Computed values

r²SCAN run on H1 Mn1 Ti1 (space group P4/nmm), (1 1 0) face finished: surface energy γ = 2.05 J/m^2
r2SCAN+U run on Ni5 O8 (space group R-3m), (0001) face finished: surface energy γ = 1.01 J/m^2
r²SCAN run on Cs2CdGe4 (space group Fddd), (011) surface finished: surface energy γ = 0.12 J/m^2
r2SCAN+rVV10 run on vacancy-ordered double perovskite Cs2SnBr6, (1 1 0) face finished: surface energy γ = 0.20 J/m^2
r²SCAN run on Co2 Fe1 Mn1 (space group Fm-3m), (1 1 0) face finished: surface energy γ = 2.58 J/m^2
r2SCAN+rVV10 run on RbOCN (space group Pbcm), (102) surface finished: surface energy γ = 0.28 J/m^2
r2SCAN+rVV10 run on CdIn2SnBi4 (space group I-42m), (103) surface finished: surface energy γ = 0.49 J/m^2
r2SCAN+rVV10 run on Au1 Cs1 K1 Pb3 Rb1 Sn1 (space group Pmn21), (1 0 1) face finished: surface energy γ = 0.28 J/m^2
r²SCAN run on Sc2Pd3PtGa2 (space group P3m1), (0001) surface finished: surface energy γ = 1.31 J/m^2
r2SCAN+rVV10 run on Cd2 Na6 O8 (space group R3m), (10-14) face (remark: may be polar) finished: surface energy γ = 0.87 J/m^2
r²SCAN run on Ir2 Pt1 Zr1 (space group P4/mmm), (1 1 1) face finished: surface energy γ = 2.49 J/m^2
r²SCAN run on Mn2 Mo1 O5 (space group I41/amd), (0 0 1) face finished: surface energy γ = 0.47 J/m^2
r²SCAN run on Fe13 Si2 (space group P-1), (1 -2 1) face finished: surface energy γ = 2.38 J/m^2
r²SCAN run on Ir1 U2 Zn3 (space group P63/mmc), (10-10) face finished: surface energy γ = 1.45 J/m^2
GGA-PBEsol run on Au1 Cu2 Sn1 (space group Pmmn), (1 0 0) face finished: surface energy γ = 0.93 J/m^2
r2SCAN+rVV10 run on ordered SnTe0.5S0.5 (space group R-3m), (21-34) face finished: surface energy γ = 0.35 J/m^2
r²SCAN run on Ti2Pd2In (space group P4/mbm), (201) surface finished: surface energy γ = 1.51 J/m^2
r²SCAN run on B1 Mn3 Sb1 (space group Pm-3m), (1 0 0) face finished: surface energy γ = 1.12 J/m^2
r2SCAN+U run on Cr4 La4 O11 (space group P2/c), (2 1 2) face (remark: may be polar) finished: surface energy γ = 1.55 J/m^2
r2SCAN+rVV10 run on Ga1 In1 S3 (space group Pnnm), (0 1 0) face finished: surface energy γ = 0.13 J/m^2
r²SCAN run on wurtzite MnO (space group P63mc), (11-20) surface finished: surface energy γ = 1.09 J/m^2
r²SCAN run on NaNiO2 (space group P3121), (01-12) surface finished: surface energy γ = 0.84 J/m^2
r²SCAN run on Ca2 O4 Si1 (space group Fd-3m), (1 1 0) face (remark: may be polar) finished: surface energy γ = 2.03 J/m^2
r²SCAN run on Co2 Ge1 Zn1 (space group P-6m2), (10-11) face finished: surface energy γ = 1.14 J/m^2
r²SCAN run on I8 Li6 Mg1 (space group Fm-3m), (1 0 0) face finished: surface energy γ = 0.13 J/m^2
r2SCAN+rVV10 run on B6 Bi2 O9 (space group C2), (1 0 1) face (remark: may be polar) finished: surface energy γ = 0.81 J/m^2
r²SCAN run on Nb1 Ni1 Si1 (space group Pnma), (0 0 1) face, ISPIN = 1 finished: surface energy γ = 2.88 J/m^2
r²SCAN run on Cr1 Ni1 O3 (space group R-3), (10-14) face finished: surface energy γ = 1.16 J/m^2
r²SCAN run on TiTaMn6 (space group Fm-3m), (100) surface finished: surface energy γ = 1.80 J/m^2
r²SCAN run on Ta2Mn3Co (space group R-3m), (11-23) surface finished: surface energy γ = 2.67 J/m^2
r²SCAN run on In4 O27 W8 (space group Cmm2), (2 0 1) face finished: surface energy γ = 0.63 J/m^2
r²SCAN run on hexagonal Mn3Sn (space group P63/mmc), (0001) surface finished: surface energy γ = 1.03 J/m^2